Calculated properties

When the reaction CH3C* → CH2C* + H* on Mo/N-terminated β-Mo2N(001) is calculated with harmonic transition-state theory on rev-vdW-DF2 (remark: this method missed its lab check on barriers), the log10 k_fwd (s⁻¹) at 200 °C is 10.1, the log10 k_fwd (s⁻¹) at 300 °C is 10.6, the log10 k_fwd (s⁻¹) at 400 °C is 11.0 and the log10 of the backward rate constant in site⁻¹ s⁻¹ at 300 °C and unit coverages is 7.6.
We ran harmonic transition-state theory on optB88-vdW//rev-vdW-DF2 on the transfer of N(CH3)2 from adsorbed Al(N(CH3)2)F to the Al-terminated Al3Ti(110) surface leaving adsorbed AlF (remark: the same calculation in rev-vdW-DF2 missed its lab check on barriers) and found that its log10 k_fwd (s⁻¹) at 200 °C is 3.5, its log10 k_fwd (s⁻¹) at 300 °C is 5.2, its log10 k_fwd (s⁻¹) at 400 °C is 6.4 and its log10 of the backward rate constant in site⁻¹ s⁻¹ at 300 °C and unit coverages is 8.6.
We ran harmonic transition-state theory on optB88-vdW//rev-vdW-DF2 on the conversion of adsorbed WCl6 and adsorbed aluminum into adsorbed WCl5 and adsorbed AlCl on W(110) (remark: the same calculation in rev-vdW-DF2 missed its lab check on barriers; a lower minimum lies just before the saddle; the saddle is mainly another motion than the bond's breaking; further bonds break past the saddle) and found that its log10 of the forward rate constant in s⁻¹ at 200 °C, per site at unit coverages is 13.0, its log10 of the forward rate constant in s⁻¹ at 300 °C, per site at unit coverages is 13.0 and its log10 of the forward rate constant in s⁻¹ at 400 °C, per site at unit coverages is 12.9.
When the elementary step MoCl5* → MoCl4* + Cl* on the Si termination of Mo3Si(110) at 5.2 nm⁻² I precoverage (slab cell with a surface area of 1.35 nm²) is calculated with harmonic transition-state theory on r²SCAN+rVV10//rev-vdW-DF2 (remark: the same calculation in rev-vdW-DF2 missed its lab check on clean surfaces' barriers; an adsorbed state may be short-lived; may be too fast, as any rise to the separated fragments isn't counted), the log10 k_fwd (s⁻¹) at 200 °C is 8.1, the log10 k_fwd (s⁻¹) at 300 °C is 8.9 and the log10 k_fwd (s⁻¹) at 400 °C is 9.5.
We ran harmonic transition-state theory on optB88-vdW//rev-vdW-DF2 on the reaction cyclo[CH2CH2CH2CHCHCH]* → chd* + H* on Al-terminated γ-TiAl(110) (chd: 1,3-cyclohexadiene) (remark: the same calculation in rev-vdW-DF2 missed its lab check on barriers) and found that its log10 k_fwd (s⁻¹) at 200 °C is 3.4, its log10 k_fwd (s⁻¹) at 300 °C is 5.1, its log10 k_fwd (s⁻¹) at 400 °C is 6.3 and its log10 of the backward rate constant in site⁻¹ s⁻¹ at 300 °C and unit coverages is 5.1.
We ran harmonic transition-state theory on RPBE//rev-vdW-DF2 on CH2C(O)CHCC(C)CC(a) → CHC(O)CHCC(C)CC(a) + H(a) on the Ru(10-11) facet and found that its log10 k_fwd (s⁻¹) at 200 °C is 7.7, its log10 k_fwd (s⁻¹) at 300 °C is 8.6, its log10 k_fwd (s⁻¹) at 400 °C is 9.3 and its log10 of the backward rate constant in site⁻¹ s⁻¹ at 300 °C and unit coverages is 7.4.
We ran harmonic transition-state theory on optB88-vdW//rev-vdW-DF2 on the conversion of adsorbed MoOF4 and adsorbed silicon into adsorbed MoOF3 and adsorbed SiF on Mo(110) (remark: the same calculation in rev-vdW-DF2 missed its lab check on barriers; the saddle is mainly another motion than the bond's breaking) and found that its log10 of the forward rate constant in s⁻¹ at 200 °C, per site at unit coverages is 8.0, its log10 of the forward rate constant in s⁻¹ at 300 °C, per site at unit coverages is 8.9, its log10 of the forward rate constant in s⁻¹ at 400 °C, per site at unit coverages is 9.5 and its log10 of the backward rate constant in site⁻¹ s⁻¹ at 300 °C and unit coverages is 1.3.
When cleavage of iodine from surface-bound SiBr2I, with SiBr2 and I both staying adsorbed, on tetragonal MoSi2(112) terminated by silicon is calculated with harmonic transition-state theory on optB88-vdW//rev-vdW-DF2 (remark: the same calculation in rev-vdW-DF2 missed its lab check on barriers; the saddle is mainly another motion than the bond's breaking), the log10 k_fwd (s⁻¹) at 200 °C is 10.4, the log10 k_fwd (s⁻¹) at 300 °C is 10.7, the log10 k_fwd (s⁻¹) at 400 °C is 10.9 and the log10 of the backward rate constant in site⁻¹ s⁻¹ at 300 °C and unit coverages is 7.4.
We ran harmonic transition-state theory on r²SCAN+rVV10//rev-vdW-DF2 on the reaction AlH2(Me-amd)* → AlH(Me-amd)* + H* on Al/Ni-terminated NiAl(110) (Me-amd: N,N'-dimethylacetamidinate) (remark: the same calculation in rev-vdW-DF2 missed its lab check on barriers) and found that its log10 k_fwd (s⁻¹) at 200 °C is 12.7, its log10 k_fwd (s⁻¹) at 300 °C is 12.7, its log10 k_fwd (s⁻¹) at 400 °C is 12.8, its log10 of the backward rate constant in site⁻¹ s⁻¹ at 300 °C and unit coverages is 10.9 and its log10 of the reactive uptake coefficient per gas-surface collision at T = 300 °C is 0.0.
When the dissociation step *CCCCC → *CCCC + *C on the (100) facet of CoSi terminated by both Co and Si is calculated with harmonic transition-state theory on RPBE//rev-vdW-DF2 (remark: the saddle has no imaginary mode on a rigid slab; the barrier may be too low, as DFT didn't follow the whole path), the log10 k_fwd (s⁻¹) at 200 °C is -3.5, the log10 k_fwd (s⁻¹) at 300 °C is -0.6 and the log10 k_fwd (s⁻¹) at 400 °C is 1.4.
When the fragmentation of surface-bound SiClOCH(CH3)2 into surface-bound CH3CH(CH3)O and SiCl on the Si-terminated (021) plane of C49-type TiSi2 (a shortest, b longest) is calculated with harmonic transition-state theory on r²SCAN+rVV10//rev-vdW-DF2 (remark: the same calculation in rev-vdW-DF2 missed its lab check on barriers), the log10 k_fwd (s⁻¹) at 200 °C is 7.7, the log10 k_fwd (s⁻¹) at 300 °C is 8.5, the log10 k_fwd (s⁻¹) at 400 °C is 9.1 and the log10 of the backward rate constant in site⁻¹ s⁻¹ at 300 °C and unit coverages is 2.5.
When the reaction ScCp2Cl* + AlH(CH3)2* → ScCp2* + AlH(CH3)2Cl* on Al/Sc-terminated Al3Sc(111) is calculated with harmonic transition-state theory on rev-vdW-DF2 (remark: this method missed its lab check on barriers; the path may rise further; only an estimate, as no saddle converged; further bonds break past the saddle), the log10 of the forward rate constant in s⁻¹ at 200 °C, per site at unit coverages is 6.0, the log10 of the forward rate constant in s⁻¹ at 300 °C, per site at unit coverages is 7.2, the log10 of the forward rate constant in s⁻¹ at 400 °C, per site at unit coverages is 8.0 and the log10 of the backward rate constant in site⁻¹ s⁻¹ at 300 °C and unit coverages is 8.0.